YbAgBi (#186) / EV93 (remark: 4f levels left out) / calculated E_g 0.00 eV
TiIrZn2 (F-43m), (110) surface, 8.6 Å film / DFT (r2SCAN) (remark: doubtful: the cells may differ in a second way, such as a distortion that only some of them made, so their differences needn't come from the stated change) / surface energy γ 1.70 J m⁻²
TeI₄ (#2), neutral Liᵢ center, 30-atom cell / HSE06+D3(BJ) / calculated width of the largest electronic gap close to E_F 1.677 eV / calculated E_gap (HOMO-LUMO) 0.000 eV
ordered MgSe₀.₅S₂.₅ (#15) / DFT (r2SCAN) / cell volume per atom 20.6 Å^3/atom
MnPt₃Sb₈ (0001) surface (#148), 11.1 Å film / GAM (remark: not the ground state; doubtful: it includes the strain energy of another functional's geometry) / surface energy γ 0.39 J m⁻²
ZrSi₂ (#15), Zn_Si center (next to 2 Si and 6 Zr), 1 in 20 / r2SCAN+rVV10 / substitution energy E_sub 0.25 eV
Ag2CrO2 (P-3m1), (10-10) surface, 5.0 Å film / PBEsol+U (remark: doubtful: it includes the strain energy of another functional's geometry) / surface energy γ 1.20 J m⁻²
TiRhPtAu (I-4m2), (100) surface, 7.9 Å film / hybrid DFT (HSE06) / E_vac − E_F 4.57 eV
YAlO₃ (#167) / DFT (r2SCAN) / cell parameter a 5.259 Å / lattice parameter c 12.63 Å
L21 MnCo₂Ge, In_Co center, 1 in 16 / DFT-PBEsol (remark: doubtful: the average over energy may be far from the value at the Fermi level itself, and can even change the other way) / spin polarisation near the Fermi level 40.15 %
Pb₇Ga₂ (#162) / optB86b-vdW / near-Fermi-level density of states (DOS, window half-width ≈ 0.4 eV) 0.473 states/eV per atom
ordered Cu₂MgSi₀.₅Ge₀.₅Se₄ (#38) / SCAN / calculated E_g 0.63 eV
Mg₄Ag₃Sn (#166) / hybrid DFT (HSE06) (remark: doubtful: it includes the strain energy of another functional's geometry) / formation energy from the elements -0.19 eV per atom
CrNi₅ (101̄0) surface (#189), 11.0 Å film / SevenNet-l3i5 (machine-learned potential) / surface energy γ 2.74 J m⁻²
Ge₁₃Si (#146), Al_Ge center (site 5 of 5), 1 in 52 / DFT (r2SCAN) / calculated width of the largest electronic gap close to E_F 0.474 eV / calculated E_gap (HOMO-LUMO) 0.000 eV
Fr2WOCl5 (I4mm) / r2SCAN+rVV10 / cell volume per atom 29.6 Å^3/atom